Simulation summary

| crystal | system | method | remark | result |
|---|---|---|---|---|
| stack of monoclinic HfO2(001) between TiN(111) electrodes | interface no. 2 | PBEsol | one small model of the interface; the same calculation in HSE06 failed its lab check on electron barriers | hole Schottky barrier height at the metal/oxide interface 3.26 eV |
| H transfer to the surface, SiH₃OC(CH₃)(CHC(CH₃)(O))* → SiH₂OC(CH₃)(CHC(CH₃)(O))* + H*, on Ir(111) | - | optB88-vdW//rev-vdW-DF2 | not checked against measurements; a lower, chelated state may have been missed; a pose with a barely broken bond is lower | energy of reaction with all species adsorbed separately -1.59 eV |
| rutile TiO₂ with 2 Ti replaced by Al and 1 oxygen vacancy in a supercell of 16 formula units | lowest-energy configuration found, (110) film strained 50% of the way to the RuO₂ lattice, space group Cm, ideal rutile axes with a ≤ b | PBEsol | not checked against measurements; the rutile cell can't hold a distortion that may lower it; for one orientation of the dopants; the cell is polar, so this may be a frozen ferroelectric's response; undoped rutile TiO2 comes out much too soft; includes local shifts around the defects | ionic polarization calculated from formal charges 16.7 μC/cm2 |
| gas-phase reaction [Zr(vinyl)4]2 → 2 Zr(vinyl)4 | - | a collision-limit estimate on ωB97M(2)//PBE0-D3(BJ) | not checked against measurements | upper-limit estimate of log10(k∞ / s⁻¹) at T = 200 °C 12.1 |
| dissociative attachment of a free electron to NbF₃ (gas phase, products NbF₂⁻ and F) | - | B2GP-PLYP-D3(BJ)//ωB97X-D3(BJ) | not checked against measurements; a ground state's spin is unsure | 0 K thermochemical limit for the reaction 4.68 eV |
| isolated P⁰–Hf⁰ atom pair | lowest-lying state found, measured from the free-atom dissociation limit | scalar-relativistic MP2 | not checked against measurements | V(r = 0.45 Å) 2112.1 eV; V(r = 0.5 Å) 1520.9 eV; V(r = 0.6 Å) 826.3 eV; V(r = 0.7 Å) 485.1 eV; V(r = 0.8 Å) 300.8 eV |
| the reaction 1/2 [RuF5]2(g) + 5/6 B2H6(g) → Ru(s) + 5/3 BF3(g) + 5/2 H2(g) | - | ωB97M-V with measured sublimation enthalpies | this method missed its lab check | ΔHr at 298 K -10.47 eV |
| argutite (germanium(IV) oxide) | Ce on the Ge site | r2SCAN with HSE06 band edges + a polaron self-interaction correction | less sure for a partly filled d or f shell; the host's gap may be too narrow; not checked against measurements | E(+/0) - E_VBM 0.27 eV; E_CBM - E(+/0) 3.48 eV |